Computed values

Ru2Al3 in I4/mmm
functional: PBEsol + non-self-consistent spin-orbit coupling on rescaled r2SCAN geometries
remark: not checked against measurements
ballistic conductance per cross-sectional area of the bulk crystal for [010] transport at 300 K: 0.491 ×10¹⁵ S/m²

Al₃Hf in I4/mmm, #139, Al3Ti-type structure
functional: PBEsol on rescaled r2SCAN geometries
remark: not checked against measurements
ballistic conductance per cross-sectional area of the bulk crystal for [111̄] transport at 300 K: 0.485 ×10¹⁵ S/m²

ditantalum silicide (Ta₂Si) in I4/mcm, #140
functional: PBEsol on rescaled r2SCAN geometries
remark: not checked against measurements
ballistic conductance per cross-sectional area of the bulk crystal for [100] transport at 300 K: 0.395 ×10¹⁵ S/m²

TaN in Fm-3m
functional: PBEsol on rescaled r2SCAN geometries
remark: not checked against measurements
ballistic conductance per cross-sectional area of the bulk crystal for [11̄0] transport at 300 K: 1.67 ×10¹⁵ S/m²